Simulation summary

We ran ωB97X-D3(BJ) on the reaction of SiH₂I₂ with SiH₂Cl₂ to form SiH₂ISiHCl₂ and HI in the gas phase and found that its Δ‡S at 298 K and 1 bar (singlet PES, referenced to separated reactants) is -158.3 J/(mol K) and its zero-point energy correction to the activation enthalpy from separated reactants (singlet pathway) is -4.0 kJ mol⁻¹.